Relaxed structures from a DFT study of C on Al's site in Al7BN8 (Cm)

They can include metastable forms and reference structures, such as a clean host or a free molecule. Learned potentials proposed many of the starting structures, and made any amorphous part.

A periodic cell (Al41B6CN48, charge -3), relaxed in r2SCAN with forces of up to 0.30 eV/Å left:
96
Lattice="9.7657 0 0.0055 4.8829 -9.1373 0.0027 -0.0177 0 -10.5579" pbc="T T T"
Al 9.891 -9.12 -10.519
N 8.003 -3.107 -10.488
Al 9.892 -3.092 -10.519
Al 4.827 -3.027 -10.541
Al 5.242 -6.17 -10.444
C 7.258 -6.221 -10.041
Al 2.508 -4.618 -9.659
Al 7.365 -1.559 -9.655
Al 2.506 -1.411 -9.661
N 4.86 -7.75 -9.58
N 10.514 -7.612 -9.627
Al 12.57 -7.595 -9.637
N 10.365 -4.632 -9.622
N 5.42 -4.453 -9.561
N 5.507 -1.556 -9.625
N 10.378 -1.539 -9.642
Al 7.3 -4.43 -9.377
Al 9.797 -7.676 -7.894
Al 4.952 -1.531 -7.86
Al 9.849 -1.52 -7.864
Al 4.943 -7.634 -7.817
N 3.001 -4.707 -7.782
Al 4.899 -4.582 -7.818
Al 9.838 -4.569 -7.84
N 7.934 -1.613 -7.802
N 3.049 -1.447 -7.808
N 12.766 -7.461 -7.659
N 7.974 -7.839 -7.562
N 7.931 -4.347 -7.641
Al 7.4 -6.161 -7.067
B 7.379 -9.106 -6.976
Al 12.255 -9.131 -6.958
N 5.545 -6.094 -7
N 10.557 -6.108 -7.009
B 12.186 -6.142 -6.978
Al 2.492 -3.052 -6.993
N 5.7 -3.046 -6.973
N 10.42 -3.042 -6.987
N 0.826 -0.023 -6.986
N 5.549 -0.041 -6.982
B 7.348 -3.051 -6.92
N 12.751 -6.102 -5.359
N 7.861 -3.025 -5.364
Al 4.886 -6.109 -5.282
N 7.995 -6.094 -5.272
Al 9.864 -6.121 -5.274
N 3.122 -3.072 -5.258
Al 9.759 -3.063 -5.275
N 2.986 -0.079 -5.337
Al 0.124 -0.037 -5.255
Al 4.87 -0.026 -5.282
Al 4.991 -3.053 -5.239
N 8.014 -0.032 -5.225
N 10.395 -7.66 -4.381
Al 12.272 -7.66 -4.358
N 5.495 -7.618 -4.378
Al 7.377 -7.627 -4.441
Al 2.497 -4.562 -4.365
N 5.491 -4.604 -4.358
Al 7.368 -4.607 -4.408
N 10.382 -4.567 -4.374
Al 2.488 -1.595 -4.344
N 10.374 -1.581 -4.343
N 5.489 -1.519 -4.332
Al 7.366 -1.51 -4.333
N 7.945 -7.557 -2.652
Al 4.969 -7.657 -2.583
Al 9.862 -7.644 -2.603
N 7.939 -4.705 -2.607
Al 4.964 -4.599 -2.562
Al 9.852 -4.621 -2.592
Al 4.936 -1.562 -2.552
Al 9.84 -1.55 -2.569
N 12.831 -7.769 -2.536
N 3.054 -4.461 -2.542
N 3.024 -1.706 -2.532
N 7.927 -1.471 -2.517
B 7.376 -6.184 -1.946
N 5.762 -6.137 -1.804
N 10.486 -6.131 -1.766
N 5.72 -0.032 -1.76
Al 12.32 -6.117 -1.7
B 2.466 -3.057 -1.704
N 5.545 -3.079 -1.697
Al 7.389 -3.117 -1.675
N 10.577 -3.086 -1.732
B 7.329 -0.076 -1.702
N 0.677 -0.036 -1.735
Al 2.528 -0.009 -1.68
N 8.044 -6.14 -0.54
N 7.847 -0.11 -0.212
N 2.958 -3.052 -0.13
N 3.231 -0.081 -0.061
Al 9.866 -6.162 -0.005
N 12.966 -6.026 -0.019
Al 9.751 -0.065 -0.018

A periodic cell (Al41B6CN48, charge -2, atomic moments summing to 0.6 μB), relaxed in r2SCAN with forces of up to 0.31 eV/Å left:
96
Lattice="9.7657 0 0.0055 4.8829 -9.1373 0.0027 -0.0177 0 -10.5579" pbc="T T T"
Al 4.815 -3.013 -10.551
Al 9.888 -9.13 -10.519
Al 5.089 -6.12 -10.483
N 7.996 -3.108 -10.496
Al 9.89 -3.084 -10.519
C 7.36 -6.246 -9.991
Al 2.494 -4.599 -9.652
Al 7.372 -1.552 -9.654
Al 2.499 -1.404 -9.657
N 4.954 -7.7 -9.612
N 10.519 -7.63 -9.615
Al 12.539 -7.6 -9.635
N 10.356 -4.634 -9.625
N 5.402 -4.475 -9.587
N 5.513 -1.564 -9.625
N 10.37 -1.53 -9.639
Al 7.25 -4.381 -9.389
Al 9.806 -7.681 -7.879
Al 4.954 -1.532 -7.859
Al 9.849 -1.526 -7.859
Al 4.962 -7.63 -7.835
N 3 -4.706 -7.79
Al 4.891 -4.593 -7.818
Al 9.843 -4.577 -7.837
N 7.933 -1.635 -7.801
N 3.049 -1.437 -7.807
N 12.783 -7.476 -7.684
N 7.927 -4.392 -7.673
N 7.978 -7.821 -7.569
B 7.377 -9.106 -6.986
Al 7.396 -6.165 -7.017
N 5.546 -6.095 -6.997
N 10.566 -6.116 -7.01
B 12.194 -6.149 -6.982
N 5.701 -3.061 -6.987
Al 2.491 -3.048 -6.993
N 10.418 -3.05 -6.99
N 0.829 -0.019 -6.995
N 5.555 -0.045 -6.981
Al 7.379 -0.005 -6.961
B 7.344 -3.063 -6.932
N 12.749 -6.106 -5.371
N 7.86 -3.04 -5.373
Al 4.883 -6.113 -5.281
N 8.003 -6.095 -5.25
Al 9.872 -6.124 -5.27
N 3.127 -3.074 -5.263
Al 9.759 -3.063 -5.276
N 2.985 -0.073 -5.339
Al 0.13 -0.032 -5.257
Al 4.872 -0.028 -5.281
Al 4.997 -3.057 -5.243
N 8.02 -0.033 -5.229
N 10.395 -7.663 -4.376
Al 12.273 -7.665 -4.362
N 5.498 -7.613 -4.369
Al 7.379 -7.628 -4.429
Al 2.495 -4.562 -4.374
N 5.493 -4.609 -4.355
Al 7.37 -4.61 -4.395
N 10.38 -4.568 -4.373
Al 2.489 -1.596 -4.351
N 10.374 -1.581 -4.348
N 5.494 -1.522 -4.337
Al 7.37 -1.512 -4.34
Al 4.97 -7.656 -2.58
Al 9.859 -7.646 -2.603
N 7.934 -7.536 -2.629
N 7.932 -4.722 -2.573
Al 4.956 -4.586 -2.571
Al 9.854 -4.613 -2.595
Al 4.937 -1.557 -2.559
Al 9.841 -1.544 -2.573
N 12.83 -7.764 -2.533
N 3.049 -4.461 -2.544
N 3.024 -1.704 -2.535
N 7.927 -1.466 -2.517
B 7.368 -6.171 -1.942
N 5.753 -6.122 -1.763
N 10.473 -6.127 -1.765
N 5.723 -0.029 -1.754
Al 12.309 -6.113 -1.723
B 2.458 -3.051 -1.708
N 5.539 -3.075 -1.699
Al 7.38 -3.103 -1.679
N 10.572 -3.082 -1.732
B 7.333 -0.065 -1.7
N 0.678 -0.032 -1.737
Al 2.526 -0.016 -1.68
N 8.058 -6.208 -0.488
N 7.863 -0.093 -0.196
N 2.95 -3.049 -0.128
N 3.231 -0.079 -0.061
Al 9.95 -6.179 0
N 12.916 -6.027 -0.021
Al 9.769 -0.046 -0.018

A periodic cell (Al41B6CN48, charge -5), relaxed in r2SCAN with forces of up to 0.25 eV/Å left:
96
Lattice="9.7657 0 0.0055 4.8829 -9.1373 0.0027 -0.0177 0 -10.5579" pbc="T T T"
Al 9.889 -9.12 -10.517
Al 5.051 -6.112 -10.459
Al 9.909 -3.075 -10.53
Al 9.667 -6.162 -10.415
Al 2.508 -4.606 -9.65
Al 7.398 -1.495 -9.66
N 5.058 -7.691 -9.609
N 10.534 -7.645 -9.621
Al 12.461 -7.593 -9.635
C 7.868 -6.072 -9.607
N 10.44 -4.571 -9.633
N 5.411 -4.462 -9.629
N 5.55 -1.554 -9.612
Al 2.505 -1.482 -9.625
N 10.386 -1.522 -9.629
Al 7.304 -4.343 -9.492
Al 9.73 -7.657 -7.931
Al 9.765 -4.606 -7.907
Al 4.95 -1.522 -7.856
Al 9.842 -1.549 -7.853
Al 4.967 -7.649 -7.842
N 3.037 -4.738 -7.785
Al 4.941 -4.585 -7.848
N 3.053 -1.532 -7.792
N 7.945 -1.538 -7.832
N 12.793 -7.468 -7.7
N 7.89 -4.238 -7.71
N 7.959 -7.985 -7.514
Al 7.41 -6.224 -7.524
Al 12.244 -9.108 -6.969
N 5.571 -6.108 -7.048
N 10.578 -6.117 -7.021
B 12.2 -6.144 -7.008
Al 2.48 -3.113 -6.987
N 10.407 -3.085 -6.993
N 5.679 -3.039 -6.983
N 0.804 -0.055 -6.967
N 5.539 -0.024 -6.974
B 7.338 -3.042 -6.947
B 2.481 -0.017 -6.915
N 12.786 -6.117 -5.373
N 7.847 -2.978 -5.441
Al 4.933 -6.113 -5.322
N 7.992 -6.079 -5.328
Al 9.838 -6.115 -5.296
N 3.128 -3.091 -5.253
Al 9.743 -3.094 -5.279
N 2.96 -0.111 -5.287
Al 4.849 -0.011 -5.275
Al 4.997 -3.054 -5.24
Al 0.1 -0.037 -5.248
N 7.993 -0.003 -5.228
Al 7.373 -7.59 -4.462
Al 7.407 -4.568 -4.458
N 5.482 -7.616 -4.371
Al 12.239 -7.638 -4.352
Al 2.528 -4.59 -4.362
N 5.509 -4.612 -4.363
N 10.437 -4.586 -4.397
N 10.357 -7.645 -4.345
Al 2.463 -1.63 -4.33
N 10.341 -1.594 -4.343
N 5.484 -1.512 -4.332
Al 7.363 -1.497 -4.342
N 8.076 -4.217 -2.81
Al 4.926 -7.674 -2.585
N 7.878 -7.648 -2.64
Al 5.033 -4.613 -2.555
Al 9.839 -4.542 -2.616
Al 9.812 -1.557 -2.564
N 12.795 -7.705 -2.528
Al 9.791 -7.583 -2.54
N 3.095 -4.492 -2.534
N 3.033 -1.742 -2.543
Al 4.935 -1.531 -2.546
N 7.904 -1.303 -2.516
N 10.596 -9.123 -1.749
N 5.723 -6.202 -1.701
N 10.383 -6.054 -1.693
Al 12.23 -6.078 -1.681
B 2.481 -3.051 -1.697
N 5.553 -3.053 -1.705
N 10.631 -3.052 -1.728
Al 7.404 -2.967 -1.728
Al 2.523 -0.088 -1.663
N 0.666 -0.044 -1.738
B 7.335 -0.001 -1.724
B 7.216 -6.72 -1.549
N 7.93 -6.716 -0.373
N 7.88 -0.03 -0.198
N 2.981 -3.087 -0.134
N 3.278 -0.276 -0.087
N 12.918 -6.046 -0.003
Al 4.847 -2.984 0.004
N 8.039 -2.993 0.004
Al 0.02 -0.031 -0.009

A periodic cell (Al41B6CN48, charge -4, atomic moments summing to 0.6 μB), relaxed in r2SCAN with forces of up to 0.17 eV/Å left:
96
Lattice="9.7657 0 0.0055 4.8829 -9.1373 0.0027 -0.0177 0 -10.5579" pbc="T T T"
Al 9.883 -9.122 -10.519
Al 9.735 -6.191 -10.454
Al 5.073 -6.112 -10.458
N 8.008 -3.051 -10.515
Al 9.901 -3.087 -10.526
Al 4.827 -2.992 -10.546
C 7.855 -6.107 -9.838
Al 2.512 -4.607 -9.657
Al 7.388 -1.526 -9.657
N 5.058 -7.692 -9.61
N 10.546 -7.654 -9.615
Al 12.486 -7.597 -9.639
N 10.431 -4.592 -9.637
N 5.386 -4.466 -9.6
N 5.536 -1.553 -9.615
Al 2.498 -1.464 -9.64
N 10.377 -1.529 -9.633
Al 7.262 -4.408 -9.461
Al 9.749 -7.654 -7.925
Al 9.799 -4.59 -7.898
Al 4.949 -1.519 -7.859
Al 9.843 -1.539 -7.859
Al 4.98 -7.627 -7.841
N 3.017 -4.723 -7.782
Al 4.911 -4.577 -7.829
N 7.934 -1.586 -7.814
N 3.046 -1.472 -7.798
N 12.796 -7.467 -7.699
N 7.894 -4.318 -7.69
N 7.948 -7.867 -7.523
Al 7.406 -6.149 -7.113
B 7.363 -9.114 -6.955
Al 12.242 -9.116 -6.971
N 5.55 -6.087 -7.002
N 10.558 -6.113 -7.02
B 12.195 -6.142 -6.999
Al 2.481 -3.079 -6.994
N 10.408 -3.069 -6.996
N 5.68 -3.04 -6.985
B 7.346 -3.035 -6.953
N 0.808 -0.033 -6.983
N 5.532 -0.018 -6.979
N 12.755 -6.112 -5.373
N 7.849 -2.989 -5.435
Al 4.888 -6.107 -5.29
N 7.989 -6.069 -5.279
Al 9.862 -6.11 -5.276
N 3.127 -3.082 -5.263
Al 9.745 -3.083 -5.279
N 2.964 -0.096 -5.326
Al 0.096 -0.033 -5.259
Al 4.854 -0.013 -5.275
Al 4.997 -3.051 -5.24
N 7.989 -0.007 -5.231
Al 7.355 -7.617 -4.47
N 5.473 -7.616 -4.376
Al 2.521 -4.575 -4.36
N 5.505 -4.609 -4.357
N 10.43 -4.573 -4.395
Al 7.398 -4.545 -4.413
N 10.347 -1.584 -4.35
N 10.353 -7.648 -4.344
Al 12.234 -7.645 -4.349
Al 2.468 -1.617 -4.346
N 5.486 -1.512 -4.333
Al 7.365 -1.499 -4.338
N 8.073 -4.258 -2.77
N 7.871 -7.675 -2.685
Al 4.919 -7.688 -2.591
Al 5.027 -4.61 -2.556
Al 9.85 -4.545 -2.61
N 3.037 -1.742 -2.551
Al 9.814 -1.557 -2.569
N 12.799 -7.72 -2.529
Al 9.797 -7.594 -2.536
N 3.099 -4.486 -2.537
Al 4.943 -1.542 -2.547
N 7.905 -1.33 -2.507
N 10.596 -9.134 -1.746
B 7.219 -6.711 -1.68
N 5.745 -6.212 -1.72
N 10.418 -6.061 -1.717
Al 12.254 -6.083 -1.695
N 5.551 -3.063 -1.695
N 10.627 -3.051 -1.727
B 2.477 -3.05 -1.699
Al 7.404 -2.991 -1.702
Al 2.521 -0.112 -1.677
N 0.668 -0.048 -1.741
B 7.335 -0.021 -1.713
N 8.02 -6.674 -0.527
N 7.883 -0.054 -0.19
N 2.978 -3.075 -0.134
N 3.254 -0.223 -0.083
N 12.933 -6.044 -0.013
Al 0.022 -0.035 -0.011

A periodic cell (Al41B6CN48, charge -2, atomic moments summing to 0.6 μB), relaxed in r2SCAN with forces of up to 0.32 eV/Å left:
96
Lattice="9.7657 0 0.0055 4.8829 -9.1373 0.0027 -0.0177 0 -10.5579" pbc="T T T"
Al 4.85 -3.05 -10.551
Al 4.989 -6.13 -10.507
Al 9.877 -3.077 -10.545
Al 4.991 0.001 -10.538
N 10.577 -7.608 -9.75
Al 12.53 -7.609 -9.706
Al 7.366 -4.577 -9.729
Al 12.209 -4.623 -9.657
Al 7.353 -1.558 -9.683
Al 2.492 -1.466 -9.651
N 5.013 -7.688 -9.602
N 5.487 -4.562 -9.649
N 10.323 -4.639 -9.642
N 5.491 -1.569 -9.626
N 10.371 -1.543 -9.627
C 8.223 -7.173 -8.061
Al 10.208 -7.541 -7.98
Al 4.932 -4.579 -7.886
Al 9.797 -4.562 -7.873
Al 9.791 -1.577 -7.874
Al 4.911 -1.509 -7.871
Al 4.925 -7.645 -7.826
N 3.034 -4.733 -7.809
N 7.888 -4.284 -7.84
N 7.889 -1.597 -7.838
N 2.987 -1.529 -7.761
N 12.733 -7.481 -7.714
N 7.769 -8.22 -7.61
B 7.332 -2.977 -7.057
N 10.39 -9.119 -7.011
N 5.524 -6.096 -6.996
B 12.236 -6.091 -6.967
N 10.633 -6.034 -6.986
Al 7.325 -5.824 -6.989
Al 2.466 -3.136 -6.974
N 10.397 -3.072 -6.993
N 5.663 -3.034 -7.032
N 0.733 -0.1 -6.962
Al 7.358 -0.012 -6.962
B 2.347 -0.256 -6.901
N 7.834 -3.001 -5.508
N 12.765 -6.11 -5.374
Al 4.881 -6.109 -5.267
N 7.995 -6.075 -5.283
Al 9.885 -6.091 -5.267
N 3.125 -3.078 -5.256
Al 4.995 -3.056 -5.269
Al 9.731 -3.078 -5.275
N 2.931 -0.081 -5.337
Al 4.843 -0.018 -5.292
Al 0.073 -0.042 -5.22
N 7.974 -0.008 -5.233
N 10.329 -7.651 -4.368
N 5.48 -7.617 -4.36
Al 7.352 -7.586 -4.362
Al 2.523 -4.567 -4.356
N 5.504 -4.606 -4.366
N 10.437 -4.563 -4.402
Al 7.388 -4.516 -4.421
N 5.476 -1.512 -4.364
Al 7.357 -1.513 -4.357
Al 12.228 -7.649 -4.35
Al 2.462 -1.621 -4.321
N 10.343 -1.59 -4.338
N 8.086 -4.205 -2.819
Al 4.925 -7.673 -2.576
Al 9.821 -7.607 -2.567
Al 5.009 -4.592 -2.562
Al 9.847 -4.52 -2.631
Al 4.941 -1.543 -2.568
Al 9.809 -1.548 -2.559
N 12.794 -7.709 -2.535
N 7.887 -7.531 -2.493
N 3.081 -4.462 -2.533
N 3.038 -1.696 -2.526
N 7.896 -1.311 -2.529
N 10.399 -6.065 -1.768
N 5.699 -0.003 -1.765
N 5.721 -6.177 -1.713
Al 12.24 -6.076 -1.721
N 5.548 -3.056 -1.708
N 10.635 -3.05 -1.722
B 2.471 -3.047 -1.697
Al 7.397 -2.966 -1.739
N 0.667 -0.035 -1.729
B 7.332 -0.03 -1.73
Al 2.516 -0.064 -1.63
B 7.236 -6.472 -1.484
N 7.88 -6.004 -0.293
N 7.875 -0.076 -0.201
N 2.975 -3.08 -0.102
Al 9.731 -6.167 -0.029
N 12.899 -6.026 -0.034
N 8.023 -3.043 -0.005
N 3.213 -0.106 -0.005
Al 9.779 -0.053 -0.002

A periodic cell (Al41B6CN48, charge -3), relaxed in r2SCAN with forces of up to 0.43 eV/Å left:
96
Lattice="9.7657 0 0.0055 4.8829 -9.1373 0.0027 -0.0177 0 -10.5579" pbc="T T T"
Al 4.856 -3.036 -10.552
N 8.012 -3.019 -10.552
Al 9.9 -9.096 -10.529
Al 5.062 -6.102 -10.53
Al 9.881 -3.064 -10.535
N 10.627 -7.58 -9.737
Al 12.612 -7.571 -9.662
Al 2.462 -4.603 -9.663
Al 7.401 -4.567 -9.696
Al 7.356 -1.539 -9.675
Al 2.504 -1.418 -9.664
N 5.009 -7.662 -9.613
N 10.341 -4.619 -9.638
N 5.516 -4.527 -9.646
N 5.493 -1.545 -9.634
N 10.379 -1.521 -9.632
Al 10.179 -7.579 -7.966
C 8.287 -7.278 -8.027
Al 9.801 -4.584 -7.867
Al 4.934 -4.543 -7.891
Al 9.778 -1.594 -7.875
Al 4.933 -1.476 -7.871
Al 5.234 -7.651 -7.821
N 3.041 -4.683 -7.82
N 7.891 -4.261 -7.805
N 7.891 -1.6 -7.826
N 3.014 -1.456 -7.785
N 12.795 -7.448 -7.695
N 7.28 -7.979 -7.617
Al 7.352 -5.888 -7.054
B 7.322 -2.974 -7.052
N 10.457 -9.135 -6.992
Al 12.309 -9.108 -6.963
B 12.256 -6.095 -6.982
N 5.524 -6.002 -6.986
N 10.656 -6.042 -6.994
Al 2.475 -3.085 -6.997
N 10.403 -3.083 -6.998
N 5.673 -3.001 -7.024
N 0.687 -0.194 -6.912
B 2.315 -0.217 -6.939
N 12.763 -6.074 -5.354
N 7.851 -2.998 -5.423
N 2.956 -0.049 -5.383
Al 9.746 -9.13 -5.305
Al 4.88 -6.076 -5.284
N 8.011 -6.056 -5.312
Al 9.891 -6.082 -5.287
N 3.114 -3.049 -5.265
Al 4.99 -3.035 -5.272
Al 9.75 -3.041 -5.282
N 12.866 -9.135 -5.207
Al 0.072 -0.033 -5.203
N 5.495 -7.591 -4.379
Al 7.377 -7.573 -4.414
N 10.364 -7.63 -4.38
Al 12.25 -7.627 -4.353
N 5.495 -4.574 -4.365
Al 7.377 -4.558 -4.405
Al 2.492 -4.533 -4.362
N 10.382 -4.54 -4.37
N 5.466 -1.492 -4.358
Al 7.345 -1.49 -4.355
Al 2.481 -1.571 -4.34
N 10.367 -1.572 -4.32
Al 4.97 -7.611 -2.58
Al 9.835 -7.6 -2.591
N 7.928 -7.482 -2.58
Al 4.963 -4.551 -2.578
N 7.938 -4.59 -2.627
Al 9.824 -4.571 -2.59
Al 4.932 -1.52 -2.565
Al 9.842 -1.516 -2.552
N 12.822 -7.716 -2.535
N 3.045 -4.426 -2.54
N 3.027 -1.657 -2.53
N 7.925 -1.394 -2.54
N 10.606 -9.133 -1.766
N 5.722 -6.081 -1.76
N 10.432 -6.085 -1.753
N 5.564 -9.13 -1.732
B 7.357 -6.089 -1.687
Al 12.267 -6.078 -1.703
N 10.594 -3.05 -1.73
B 2.465 -3.031 -1.711
N 5.543 -3.034 -1.715
Al 7.392 -3.036 -1.718
B 7.342 -0.025 -1.716
Al 7.415 -9.089 -1.649
N 7.904 -5.938 -0.297
N 7.89 -0.07 -0.207
N 2.974 -3.046 -0.118
Al 9.73 -6.159 -0.009
N 12.948 -5.993 -0.034
N 3.235 -0.062 -0.027
Al 0.023 -0.025 -0.012

A periodic cell (Al41B6CN48, charge -3), relaxed in r2SCAN with forces of up to 0.54 eV/Å left:
96
Lattice="9.7657 0 0.0055 4.8829 -9.1373 0.0027 -0.0177 0 -10.5579" pbc="T T T"
Al 9.876 -9.119 -10.525
Al 4.997 -6.126 -10.504
Al 4.854 -3.054 -10.549
Al 9.88 -3.082 -10.543
N 10.6 -7.599 -9.74
Al 12.577 -7.599 -9.657
N 5.5 -4.558 -9.651
Al 7.38 -4.586 -9.711
Al 12.211 -4.615 -9.652
Al 7.347 -1.556 -9.68
N 5.002 -7.686 -9.605
N 10.32 -4.641 -9.643
N 5.482 -1.563 -9.633
N 10.371 -1.543 -9.629
Al 2.493 -1.446 -9.645
Al 10.174 -7.603 -7.961
C 8.282 -7.314 -8.014
Al 4.924 -4.563 -7.889
Al 9.785 -4.605 -7.869
Al 9.765 -1.618 -7.875
Al 4.922 -1.498 -7.866
Al 5.229 -7.675 -7.817
N 3.029 -4.704 -7.822
N 7.876 -4.287 -7.827
N 7.882 -1.608 -7.849
N 3.002 -1.472 -7.771
N 12.772 -7.47 -7.699
N 7.275 -8.004 -7.597
Al 7.348 -5.912 -7.055
B 7.321 -2.982 -7.062
Al 12.297 -9.133 -6.963
N 10.644 -6.065 -6.996
B 12.246 -6.121 -6.979
N 5.518 -6.024 -6.986
Al 2.467 -3.108 -6.989
N 10.396 -3.105 -7.004
N 5.658 -3.025 -7.032
N 5.562 -0.022 -6.986
N 0.679 -0.217 -6.908
B 2.298 -0.241 -6.928
N 7.836 -2.993 -5.51
N 12.767 -6.109 -5.364
Al 4.879 -6.101 -5.282
N 8.004 -6.066 -5.299
Al 9.889 -6.097 -5.283
N 3.122 -3.067 -5.264
Al 4.993 -3.054 -5.271
Al 9.738 -3.077 -5.281
N 2.945 -0.064 -5.35
Al 4.852 -0.02 -5.298
Al 0.061 -0.058 -5.198
N 7.974 -0.01 -5.212
N 10.333 -7.65 -4.366
N 5.484 -7.614 -4.367
Al 7.362 -7.581 -4.391
Al 12.229 -7.647 -4.352
Al 2.523 -4.563 -4.368
N 5.502 -4.601 -4.361
N 10.437 -4.568 -4.403
Al 7.387 -4.517 -4.446
N 5.473 -1.517 -4.354
Al 7.354 -1.516 -4.354
Al 2.467 -1.603 -4.335
N 10.348 -1.602 -4.316
N 8.086 -4.193 -2.838
Al 4.925 -7.67 -2.581
Al 9.818 -7.604 -2.573
Al 5.01 -4.589 -2.563
Al 9.845 -4.523 -2.635
Al 9.805 -1.554 -2.552
Al 4.939 -1.54 -2.566
N 12.793 -7.709 -2.532
N 7.885 -7.529 -2.509
N 3.078 -4.458 -2.536
N 3.036 -1.692 -2.528
N 7.893 -1.312 -2.521
N 10.578 -9.136 -1.757
N 10.404 -6.066 -1.771
N 5.721 -6.176 -1.719
Al 12.246 -6.077 -1.71
N 5.548 -3.052 -1.706
N 10.636 -3.053 -1.72
B 2.474 -3.045 -1.7
Al 7.397 -2.97 -1.737
N 0.664 -0.035 -1.73
B 7.329 -0.02 -1.722
Al 2.512 -0.056 -1.644
B 7.241 -6.467 -1.493
N 7.89 -6.002 -0.303
N 7.872 -0.075 -0.197
N 2.979 -3.066 -0.105
Al 9.741 -6.173 -0.023
N 12.909 -6.016 -0.028
N 8.025 -3.042 -0.004
N 3.209 -0.089 -0.016
Al 9.771 -0.049 0

A periodic cell (Al41B6CN48, charge -4, atomic moments summing to 0.5 μB), relaxed in r2SCAN with forces of up to 0.25 eV/Å left:
96
Lattice="9.7657 0 0.0055 4.8829 -9.1373 0.0027 -0.0177 0 -10.5579" pbc="T T T"
Al 9.89 -9.118 -10.517
Al 9.694 -6.206 -10.544
Al 4.987 -6.125 -10.509
Al 4.85 -3.056 -10.539
N 8.001 -3.061 -10.548
Al 9.873 -3.091 -10.53
N 10.638 -7.612 -9.748
N 5.506 -4.565 -9.653
Al 7.391 -4.626 -9.681
Al 7.352 -1.564 -9.675
N 4.96 -7.689 -9.619
Al 12.593 -7.594 -9.639
N 10.312 -4.651 -9.635
Al 12.204 -4.618 -9.643
N 5.491 -1.57 -9.628
N 10.374 -1.545 -9.627
Al 2.499 -1.427 -9.639
C 8.315 -7.217 -8.098
Al 10.147 -7.571 -7.963
Al 5.373 -7.701 -7.854
Al 4.944 -4.569 -7.883
Al 9.765 -4.625 -7.857
Al 9.763 -1.621 -7.871
Al 4.918 -1.487 -7.863
N 3.05 -4.688 -7.827
N 7.867 -4.268 -7.798
N 7.88 -1.59 -7.844
N 3.006 -1.469 -7.774
N 7.245 -8.005 -7.676
N 12.748 -7.452 -7.696
B 7.321 -2.979 -7.053
Al 12.286 -9.103 -6.97
B 12.25 -6.124 -6.986
N 5.538 -6.033 -6.992
Al 7.389 -5.959 -7.045
N 10.677 -6.044 -6.982
Al 2.47 -3.1 -6.997
N 10.394 -3.111 -7.002
N 5.655 -3.013 -7.028
B 2.291 -0.172 -6.974
N 5.549 -0.009 -6.984
N 0.672 -0.231 -6.9
N 7.835 -2.983 -5.499
Al 4.889 -6.108 -5.297
N 7.997 -6.065 -5.262
Al 9.88 -6.102 -5.292
N 12.78 -6.104 -5.349
N 3.117 -3.068 -5.265
Al 4.989 -3.052 -5.272
Al 9.735 -3.082 -5.281
N 2.95 -0.061 -5.327
Al 4.841 -0.009 -5.296
Al 0.054 -0.056 -5.204
N 7.963 -0.006 -5.21
N 5.481 -7.619 -4.368
Al 7.359 -7.588 -4.392
N 10.341 -7.646 -4.359
Al 2.52 -4.564 -4.365
N 5.497 -4.598 -4.362
N 10.434 -4.572 -4.399
Al 7.383 -4.513 -4.444
N 5.47 -1.514 -4.352
Al 7.348 -1.513 -4.352
Al 12.233 -7.637 -4.347
Al 2.466 -1.598 -4.34
N 10.343 -1.604 -4.317
N 8.086 -4.185 -2.837
Al 4.925 -7.675 -2.586
Al 9.816 -7.608 -2.568
Al 5 -4.59 -2.568
Al 9.84 -4.531 -2.63
Al 9.804 -1.561 -2.552
Al 4.935 -1.542 -2.563
N 12.796 -7.709 -2.524
N 7.881 -7.539 -2.512
N 3.072 -4.462 -2.531
N 3.032 -1.703 -2.532
N 7.893 -1.317 -2.518
N 10.389 -6.072 -1.753
N 5.698 -0.005 -1.76
N 5.706 -6.178 -1.728
Al 12.23 -6.08 -1.705
N 5.542 -3.058 -1.701
N 10.629 -3.059 -1.711
B 2.469 -3.048 -1.692
Al 7.395 -2.976 -1.726
N 0.665 -0.041 -1.735
B 7.332 -0.032 -1.715
Al 2.515 -0.063 -1.649
B 7.232 -6.47 -1.51
N 7.877 -5.988 -0.349
N 7.877 -0.088 -0.199
N 2.973 -3.069 -0.099
N 12.903 -6.009 -0.032
N 3.228 -0.105 -0.038
Al 9.768 -0.059 -0.005
